Crystal & Symmetry & System & Functional & Remark & Result \\
\hline
hydroxylated (101) face of α-cristobalite SiO2 with 4.9 OH nm⁻² present as single silanols & - & band of the B-O stretch of O bonded to B and Si (mixed with the B-O stretch of O bonded to B and Hf; one mode per cell) at the reacting site after the step B-O-H* + HfCl4 → B-O-HfCl3* + HCl (earlier: BCl3 binds at O-H and loses Cl as HCl, then H2O replaces the grafted group's Cl with OH, releasing HCl (twice)), 1.6 nm² surface cell & DFT (PBEsol) & such values missed their lab check in r2SCAN+rVV10; the product may have lower forms & harmonic wavenumber 1447 cm-1 \\
InGaZnO4 (amorphous, OH coverage 6.9 nm⁻²) & - & reaction O-H* + SiH2Cl2 → O-SiH2Cl* + HCl (first ligand exchange), cell area 1.16 nm² & rev-vdW-DF2//r2SCAN+rVV10 & r2SCAN+rVV10 missed its lab check on barriers; a higher saddle may lie on the way; one patch of a glass that a learned potential made & activation barrier (from the adsorbed state) 0.60 eV; transition-state energy (relative to the separated reactants) -0.34 eV; reverse barrier (from the adsorbed products) 0.56 eV; overall barrier (largest rise from any state to a later one, desorption included) 0.60 eV \\
α-Ga2O3 (R-3c) with Ta on 3.12% of the Ga sites (1.3×10²¹ cm⁻³) & - & periodic array of neutral dopants, at the undoped r2SCAN lattice, site symmetry 1, no spin-orbit coupling & LAK on r2SCAN geometries & the same calculation in HSE06 missed its lab check; another form is close in energy, and other methods may prefer it & optical effective mass (undoped host with as many electrons in rigid bands) 0.438 m_e; unscreened plasma energy (undoped host with as many electrons in rigid bands) 2.02 eV \\
iridium (Ir) & No. 225 & Pd randomly substituted for Ir, 2.9 defects per 100 lattice sites & DFT (PBEsol) & - & density of states at the Fermi level 0.89 states/(eV atom) \\
copper (Cu) & No. 225 & solute element Co at the (100)-oriented free surface, unreconstructed vicinal (9 -1 1) surface, steps along [011], terrace width 11.4 Å, one Co atom per 7.6 Å of step length & DFT (PBEsol) & the same calculation in r2SCAN+rVV10 missed its lab check & binding energy to the step (from its best terrace site to its best step site, positive if it gathers at steps) 0.20 eV; change in the step energy per length (on moving the Co from the terrace to the step) -26 meV/Å; log10 of the ratio of its best step site's occupancy to its best terrace site's (dilute Boltzmann estimate at 25 °C) 3.3; log10 of the ratio of its best step site's occupancy to its best terrace site's (dilute Boltzmann estimate at 200 °C) 2.1; log10 of the ratio of its best step site's occupancy to its best terrace site's (dilute Boltzmann estimate at 400 °C) 1.5 \\
amorphous In-Ga-Zn oxide (In:Ga:Zn = 2:3:1) & - & O atom (of a hydroxyl; neighbours In at 2.14 Å (which has 5 O), In at 2.37 Å (6 O), In at 2.43 Å (5 O); H at 0.986 Å; 0.99 Å from the defect) at interstitial H (charge +1; as a hydroxyl; nearest metals In at 2.5 Å, In at 2.6 Å, In at 2.8 Å, In at 2.9 Å and Ga at 3.1 Å), 1 eV broadening, energy scale calibrated to ZnO's measured peak & r2SCAN with a full core hole & not checked against measurements; a learned potential made the glass & peak cross-section of the O K-edge absorption (1st of 3 peaks) 0.84 Mb; peak cross-section of the O K-edge absorption (2nd of 3 peaks) 1.55 Mb; peak cross-section of the O K-edge absorption (3rd of 3 peaks) 0.69 Mb \\
β-Si3N4(10-10) with 4.5 NH2 and 4.5 NH per nm² & - & gain peak (mostly the rock of CH3 bonded to N) in the infrared difference spectrum (after less before, reacting groups only, field normal to the surface, 20 cm-1 line width) of the step N-H* + Hf(NMe2)4 → N-Hf(NMe2)3* + HNMe2, 1.3 nm² cell & r2SCAN+rVV10 & such values missed their lab check in r2SCAN+rVV10; the product may have lower forms & harmonic wavenumber 1277 cm-1 \\
adsorbate-free monoclinic HfO2(-111) & - & one impact of a neutral 25 eV N atom, normal incidence, aimed 0.1 Å from the highest Hf atom, on a line passing 1.69 Å from O at the top and 0.10 Å from Hf 0.9 Å below the top, slab at 0 K, at the moment of greatest force on the projectile & PBEsol on r2SCAN geometries & not checked against measurements; one trajectory, not a mean & potential energy (relative to the slab at rest and the projectile far away) 21.86 eV \\